Computed values

the reaction CCO* → C2* + O* on Ru(10-15)
functional: rev-vdW-DF2
remark: not checked against measurements
energy of reaction with all species adsorbed separately: -0.94 eV